Simulation summary

yttrium scandium gallium nitride (YScGa4N6) (Cm)
functional: rev-vdW-DF2
remark: doubtful
orientationally averaged effective hole mass (harmonic average): 1.481 m0

indium gallium nitride (InGa5N6) (P3m1)
functional: LDA
orientationally averaged effective hole mass (harmonic average): 0.514 m0

W2SSeTe2 (P3m1), +3% biaxial strain in the (0001) plane, other dimensions held
functional: GLLB-SC
remark: doubtful: the gap is so narrow that the bands may be inverted
orientationally averaged effective hole mass (harmonic average): 0.743 m0

ordered Ta1.5Nb0.5O5 (Pmm2), +2% biaxial strain in the (100) plane, other dimensions held
functional: PBEsol
orientationally averaged effective hole mass (harmonic average): 1.819 m0
total energy per atom referenced to zero strain: 15.57 meV atom⁻¹
direction-averaged in-plane stress σip (positive for tension): 9.435 GPa

scandium indium gallium nitride (ScIn2GaN4) (Cm), -0.5% biaxial strain in the (001) plane
functional: PBEsol
remark: doubtful
orientationally averaged effective hole mass (harmonic average): 1.170 m0

ordered Zr0.25Ti0.75O2 (P1)
functional: PBE
remark: doubtful
orientationally averaged effective hole mass (harmonic average): 1.582 m0

Al2AsSb (Cm), Cm order with 61% unlike pairs
functional: PBE
orientationally averaged effective hole mass (harmonic average): 0.189 m0

yttrium scandium lanthanum oxide (YScLa2O6) (P-3m1)
functional: PBEsol
remark: doubtful
orientationally averaged effective hole mass (harmonic average): 2.930 m0

ordered GaP0.25As0.75 (Pc)
functional: r2SCAN
orientationally averaged effective hole mass (harmonic average): 0.154 m0

bismuth lanthanum oxide (BiLaO3) (Pmm2)
functional: PBE+D3(BJ)
orientationally averaged effective hole mass (harmonic average): 3.663 m0

rubidium silver oxide (RbAgO) (I4/mmm), -0.5% biaxial strain in the (100) plane
functional: GLLB-SC
remark: doubtful
orientationally averaged effective hole mass (harmonic average): 4.220 m0

magnesium cadmium zinc selenide (Mg3CdZn2Se6) (P3m1)
functional: r2SCAN
orientationally averaged effective hole mass (harmonic average): 0.513 m0

GaAl2BAs4 (P-42m), -1.2% biaxial strain in the (001) plane
functional: PBEsol
remark: doubtful
orientationally averaged effective hole mass (harmonic average): 0.332 m0

Ge2Si (Imma), +2.25% shear strain between [001] and [100]
functional: PBEsol
remark: doubtful: the gap is so narrow that the bands may be inverted
orientationally averaged effective hole mass (harmonic average): 0.114 m0

ordered W0.25Mo0.75S2 (Imm2), +0.75% uniaxial strain along [100]
functional: GFN1-xTB (tight binding)
remark: doubtful
orientationally averaged effective hole mass (harmonic average): 1.245 m0

cesium strontium bromide (CsSrBr3) (P1), at 4 GPa
functional: PBE+D3(BJ)
remark: doubtful
orientationally averaged effective hole mass (harmonic average): 1.410 m0